First-principles data

- ZrO2 (No. 29), Co_i: r²SCAN Bader charge on Co for defect charge state q = +4 1.52 e, Bader charge on Co for defect charge state q = +3 1.35 e, Bader charge on Co for defect charge state q = +1 0.83 e, Bader charge on Co for defect charge state q = 0 0.51 e, Bader charge on Co for defect charge state q = -1 0.15 e
- Cl atom loss from gaseous ClNO to form NO: CCSD(T)//ωB97X-D3(BJ) (remark: not checked against measurements) bond dissociation energy (BDE) at 0 K 1.53 eV